Crystal & Space group & Theory & Calculated minimum vertical gap between the valence and conduction bands [eV] \\
\hline
InTaOCl4 & C2, monoclinic & r2SCAN+rVV10 & 2.12 \\